DFT results

BrF5 (Cmc2_1) | LDA | average electron effective mass 2.73 mₑ